Calculated properties

At the r2SCAN on a learned potential's paths level, vacancy-mediated oxygen self-diffusion in monoclinic fergusonite lutetium niobate (ion charge: -2, path: the easiest) shows a migration barrier of 0.55 eV.

At the r2SCAN+rVV10 level, the CABB double perovskite(110) surface (outermost layer half a plane of Br, subsurface Cs$_2$AgBiBr$_2$, from the bulk band edges) shows an electron affinity of 4.24 eV.

According to r²SCAN, the La$_4$NiSi$_3$(011) surface (Pmm2) (outermost layer 2 La, subsurface NiSi) has a work function of 2.39 eV.

At the r2SCAN with HSE06 band edges level, the N$_\text{S}$ defect in Cu$_2$In$_2$SeS$_3$ (C2) (Wyckoff site 2b, x = 0, y = 0.21, z = 0.5) shows a unpaired electrons (charge 0) of 1 and a unpaired electrons (charge -1) of 0.00.